First-principles data

V$_2$CrAu intermetallic [P4/mmm, #123] by MACE-MPA-0 (machine-learned potential) (remark: doubtful: it relaxed to a cell whose proportions differ from the given one's by over 8%) => C44 17.67 GPa, VRH Poisson's ratio 0.406, polycrystalline longitudinal sound velocity 4.289 km s⁻¹, transverse wave speed c$_T$ in a polycrystalline solid 1.707 km s⁻¹, Debye characteristic temperature from elastic data 238.4 K
rutile hafnium oxide by PET-OMat-S (machine-learned potential) => C44 103.5 GPa
CoCu$_4$ intermetallic [R-3m, #166] by PET-OMat-S (machine-learned potential) => C44 47.10 GPa, VRH Poisson's ratio 0.334, polycrystalline longitudinal sound velocity 5.031 km s⁻¹, transverse wave speed c$_T$ in a polycrystalline solid 2.514 km s⁻¹, Debye characteristic temperature from elastic data 371.0 K
bismuth oxyselenide [I4/mmm, #139] by SevenNet-0 (machine-learned potential) => C44 11.30 GPa
Mg$_7$Ti intermetallic [Fm-3m, #225] by PBE => C44 39.69 GPa, largest on-site spin moment 1.101 μB, VRH Poisson's ratio 0.272, polycrystalline longitudinal sound velocity 5.926 km s⁻¹, transverse wave speed c$_T$ in a polycrystalline solid 3.318 km s⁻¹, Debye characteristic temperature from elastic data 393.1 K
PbSi7 [I-42m] by PET-MAD-S 1.6 (machine-learned potential) => C44 55.73 GPa, VRH Poisson's ratio 0.252, polycrystalline longitudinal sound velocity 5.995 km s⁻¹, transverse wave speed c$_T$ in a polycrystalline solid 3.451 km s⁻¹, Debye characteristic temperature from elastic data 405.7 K
CaO$_2$RuSe [P4/mmm, #123] by SevenNet-l3i5 (machine-learned potential) => C44 8.84 GPa, VRH Poisson's ratio 0.355
CsCl-type HgLi [Pm-3m, #221] by PBE+D3 => C44 27.00 GPa, VRH Poisson's ratio 0.275, polycrystalline longitudinal sound velocity 2.381 km s⁻¹, transverse wave speed c$_T$ in a polycrystalline solid 1.328 km s⁻¹, Debye characteristic temperature from elastic data 169.0 K
Mg$_4$CdS$_5$ (magnesium cadmium sulfide) [R3m, #160] by MACE-MPA-0 (machine-learned potential) => C44 15.84 GPa, VRH Poisson's ratio 0.351, polycrystalline longitudinal sound velocity 5.564 km s⁻¹, transverse wave speed c$_T$ in a polycrystalline solid 2.662 km s⁻¹, Debye characteristic temperature from elastic data 309.8 K
TaSiC2 [P63mc] by PET-MAD-S 1.6 (machine-learned potential) => C44 74.56 GPa
CuAlSn$_2$O$_6$ (copper aluminum tin oxide) [R3, #146] by MACE-MPA-0 (machine-learned potential) => C44 54.45 GPa, VRH Poisson's ratio 0.327, polycrystalline longitudinal sound velocity 6.362 km s⁻¹, transverse wave speed c$_T$ in a polycrystalline solid 3.226 km s⁻¹, Debye characteristic temperature from elastic data 479.6 K
Fe$_6$PtCu intermetallic [P4/mmm, #123] by PET-OMat-S (machine-learned potential) => C44 92.86 GPa, VRH Poisson's ratio 0.355, polycrystalline longitudinal sound velocity 4.417 km s⁻¹, transverse wave speed c$_T$ in a polycrystalline solid 2.092 km s⁻¹, Debye characteristic temperature from elastic data 303.5 K
CaMg$_2$Bi$_2$ intermetallic [P-3m1, #164] by SevenNet-l3i5 (machine-learned potential) => C44 14.31 GPa, VRH Poisson's ratio 0.337, polycrystalline longitudinal sound velocity 3.105 km s⁻¹, transverse wave speed c$_T$ in a polycrystalline solid 1.541 km s⁻¹, Debye characteristic temperature from elastic data 164.3 K
NiRuAl6 [P-6m2] by PET-OMat-S (machine-learned potential) => C44 44.09 GPa, VRH Poisson's ratio 0.338, polycrystalline longitudinal sound velocity 6.471 km s⁻¹, transverse wave speed c$_T$ in a polycrystalline solid 3.202 km s⁻¹, Debye characteristic temperature from elastic data 433.3 K
CuGeSTe [R3m] by PET-OMat-S (machine-learned potential) => C44 25.57 GPa, VRH Poisson's ratio 0.378, polycrystalline longitudinal sound velocity 3.835 km s⁻¹, transverse wave speed c$_T$ in a polycrystalline solid 1.698 km s⁻¹, Debye characteristic temperature from elastic data 210.2 K
GeIn$_2$MgO$_6$ [R3, #146] by SevenNet-l3i5 (machine-learned potential) => C44 65.52 GPa, VRH Poisson's ratio 0.285, polycrystalline longitudinal sound velocity 6.266 km s⁻¹, transverse wave speed c$_T$ in a polycrystalline solid 3.438 km s⁻¹, Debye characteristic temperature from elastic data 505.4 K
Cd$_5$SeTe$_4$ [R3m, #160] by bond-order (force field) => C44 15.43 GPa, VRH Poisson's ratio 0.313, polycrystalline longitudinal sound velocity 3.247 km s⁻¹, transverse wave speed c$_T$ in a polycrystalline solid 1.694 km s⁻¹, Debye characteristic temperature from elastic data 176.5 K
CoZnO$_2$ (cobalt zinc oxide) [P3m1, #156] by PET-OMat-S (machine-learned potential) (remark: not the ground state) => C44 32.18 GPa
ScCu intermetallic [Pm-3m, #221], on the lattice of ScAg by PBE => C44 28.49 GPa, VRH Poisson's ratio 0.237, polycrystalline longitudinal sound velocity 4.154 km s⁻¹, transverse wave speed c$_T$ in a polycrystalline solid 2.440 km s⁻¹, Debye characteristic temperature from elastic data 295.1 K
Be$_2$Cd$_2$S$_3$Te [P3m1, #156] by PBE (remark: doubtful) => C44 1.46 GPa, VRH Poisson's ratio 0.449
scandium aluminate [R32, #155] by MACE-MPA-0 (machine-learned potential) => C44 88.81 GPa, VRH Poisson's ratio 0.281, polycrystalline longitudinal sound velocity 9.113 km s⁻¹, transverse wave speed c$_T$ in a polycrystalline solid 5.029 km s⁻¹, Debye characteristic temperature from elastic data 766.2 K [observed: ScAlO3 (perovskite, Pnma): longitudinal speed of sound = 10.08 km/s (isotropic aggregate value), transverse speed of sound = 5.72 km/s (isotropic aggregate)]
Cd2SeTe [P3m1] by SevenNet-l3i5 (machine-learned potential) => C44 10.65 GPa, VRH Poisson's ratio 0.354, polycrystalline longitudinal sound velocity 3.134 km s⁻¹, transverse wave speed c$_T$ in a polycrystalline solid 1.490 km s⁻¹, Debye characteristic temperature from elastic data 155.2 K
In$_2$STe [R-3m, #166] by PET-OMat-S (machine-learned potential) => C44 13.41 GPa, VRH Poisson's ratio 0.375, polycrystalline longitudinal sound velocity 3.255 km s⁻¹, transverse wave speed c$_T$ in a polycrystalline solid 1.457 km s⁻¹, Debye characteristic temperature from elastic data 163.2 K
SnPb$_5$Ge$_6$ (tin lead germanide) [P-4m2, #115] by PET-OMAD-S (machine-learned potential) => C44 19.83 GPa
ZrAgGe [I4/mmm] by PET-OMat-S (machine-learned potential) => C44 44.39 GPa
Ga4PBi2Sb [I-42m] by PET-OMAD-S (machine-learned potential) => C44 32.14 GPa, VRH Poisson's ratio 0.287, polycrystalline longitudinal sound velocity 3.582 km s⁻¹, transverse wave speed c$_T$ in a polycrystalline solid 1.959 km s⁻¹, Debye characteristic temperature from elastic data 215.5 K
CoPdMn intermetallic [I4mm, #107] by MACE-MPA-0 (machine-learned potential) (remark: not the ground state; doubtful: it relaxed to a cell whose proportions differ from the given one's by over 8%) => C44 94.89 GPa
β-copper(I) tetraiodomercurate(II) by PET-OMAD-S (machine-learned potential) => C44 9.72 GPa, VRH Poisson's ratio 0.301, polycrystalline longitudinal sound velocity 2.172 km s⁻¹, transverse wave speed c$_T$ in a polycrystalline solid 1.158 km s⁻¹, Debye characteristic temperature from elastic data 121.5 K
Cd$_2$MgS$_2$Se [P3m1, #156] by SevenNet-l3i5 (machine-learned potential) => C44 13.87 GPa, VRH Poisson's ratio 0.352, polycrystalline longitudinal sound velocity 4.124 km s⁻¹, transverse wave speed c$_T$ in a polycrystalline solid 1.971 km s⁻¹, Debye characteristic temperature from elastic data 221.7 K
YAlN$_2$ (yttrium aluminum nitride) [R-3m, #166] by PET-MAD-S 1.6+D3(BJ) (machine-learned potential) => C44 121.8 GPa
MnSSeZn [R3m, #160] by PET-OMat-S (machine-learned potential) (remark: not the ground state) => C44 21.50 GPa, VRH Poisson's ratio 0.345, polycrystalline longitudinal sound velocity 4.379 km s⁻¹, transverse wave speed c$_T$ in a polycrystalline solid 2.128 km s⁻¹, Debye characteristic temperature from elastic data 269.6 K
Ge$_3$Sn [P-4m2, #115] by PBEsol (remark: doubtful: the k-mesh, or the interpolation on it, may be too coarse) => C44 37.70 GPa, VRH Poisson's ratio 0.282, Vickers hardness H$_V$ from an empirical formula 4.504 GPa, polycrystalline longitudinal sound velocity 4.254 km s⁻¹, transverse wave speed c$_T$ in a polycrystalline solid 2.345 km s⁻¹, Debye characteristic temperature from elastic data 263.5 K